Within optB88-vdW//r2SCAN+rVV10, the reaction O-H* + MoOCl4 → O-MoOCl3* + HCl on (101) surface of α-cristobalite SiO$_2$ with 4.9 single Si-OH groups per nm² (simulation cell cross-section 1.63 nm²) (remark: r2SCAN+rVV10 missed its lab check on barriers; a lower path may exist) is found to have an activation barrier (from the adsorbed state) of 0.77 eV and a transition-state energy (relative to the separated reactants) of -0.21 eV.
The reaction Si3H8 → SiH(SiH3)2* + H* on Si(100)-p(2×2) (bare surface, buckled dimers) (simulation cell cross-section 1.18 nm²) was studied in r2SCAN+rVV10 (remark: this method missed its lab check on barriers; a lower path may exist; an unconfirmed saddle; the saddle may be that of another motion), where its activation barrier (from the adsorbed state) equals 0.09 eV and its transition-state energy (relative to the separated reactants) equals -0.68 eV.
The reaction O-H* + HfCp(OMe)3 → O-Hf(C5H5)(OMe)2* + MeOH (HfCp(OMe)3 = (cyclopentadienyl)trimethoxohafnium) on amorphous Ta2O5 with 4.7 OH per nm² (1.27 nm² cell) was studied in r2SCAN+rVV10 (remark: this method missed its lab check on barriers; includes a rearrangement of the surface; one patch of a glass that a learned potential made; the slab has a lower form), where its activation barrier (from the adsorbed state) equals 0.63 eV.
Within r2SCAN+rVV10, the reaction N-H* + Hf(NEtMe)4 → N-Hf(NEtMe)3* + HNEtMe (Hf(NEtMe)4 = tetrakis(ethylmethylamido)hafnium) at a full inhibitor layer of acetic acid (bound by AcOH + NH2* → C2H3O2* + NH3; 4.3 per nm²), less one molecule per cell, on amorphous Si3N4 with 4.3 NH2 and 4.3 NH per nm² (1.16 nm² cell) (remark: not checked against measurements; crowded by its periodic images; its edge-sharing tetrahedra may be unusually reactive; one patch of a glass that a learned potential made; the slab has a lower form) is found to have an activation barrier (from the adsorbed state) of 1.28 eV.
Within ωB97M-V//r2SCAN+rVV10, the etch step (*Ge)2(*GeF)SiF + HF(g) → (*Ge)2SiF2 + *GeHF (HF breaking the Si-Ge dimer bond) on Si$_{0.5}$Ge$_{0.5}$(100)(2×1) with one F per dimer atom (1.22 nm² cell, Si site starting with one 1.59 Å bond to F and 2.38, 2.39 and 2.46 Å bonds to Ge) (remark: r2SCAN+rVV10 missed its lab check on barriers; one random arrangement of the alloy) is found to have an activation barrier (from the adsorbed state) of 1.41 eV, a transition-state energy (relative to the separated reactants) of 0.98 eV and a reverse barrier of 2.79 eV.
Within HSE06-D3(BJ)//r2SCAN+rVV10, the ligand transfer F* + AlH(CH3)2 → H* + AlF(CH3)2, which hands H to a top Hf atom (originally bonded to 5 F and 1 O) on non-crystalline HfO$_2$ with 6.7 F atoms per square nanometre (1.19 nm^2 surface supercell) (remark: r2SCAN+rVV10 missed its lab check on barriers; a higher saddle may lie on the way; a lower path may exist; one patch of a glass that a learned potential made; the barrier may be largely the molecule's release from another site; the surface is metastable, as it has a lower form) is found to have an activation barrier (from the adsorbed state) of 1.41 eV, a transition-state energy (relative to the separated reactants) of -0.71 eV, a reverse barrier (from the adsorbed products) of 0.76 eV and an overall barrier (largest rise from any state to a later one, desorption included) of 2.34 eV.
The reaction O-H* + Si(nPr)Cl3 → O-Si(nPr)Cl2* + HCl (first ligand exchange) on hydroxylated (0001) surface of α-Al$_2$O$_3$ with a bridging OH density of 15.3 nm⁻² (periodic surface cell, 1.37 nm²) was studied in HSE06-D3(BJ)//r2SCAN+rVV10 (remark: r2SCAN+rVV10 missed its lab check on barriers), where its activation barrier (from the adsorbed state) equals 1.12 eV, its transition-state energy (relative to the separated reactants) equals 0.28 eV, its reverse barrier (from an intermediate) equals 1.27 eV and its overall barrier (largest rise from any state to a later one, desorption included) equals 1.12 eV.
Within optB88-vdW//r2SCAN+rVV10, the reaction Ru(EtCp)2 → C14H17Ru* + H* (by C-H scission, on the surface's metal atoms; Ru(EtCp)2 = bis(ethylcyclopentadienyl)ruthenium) at a full inhibitor layer of butanethiol (bound by BuSH → C4H9S* + ½ H2; 5.6 per nm²) on pristine TiN(100) (simulation cell cross-section 1.78 nm²) (remark: not checked against measurements; from a constrained structure, not a true saddle; its electronic state is in doubt; the inhibitors move aside, over an unknown barrier; the reference layer relaxed to a lower form) is found to have an activation barrier (from the adsorbed state) of 4.19 eV.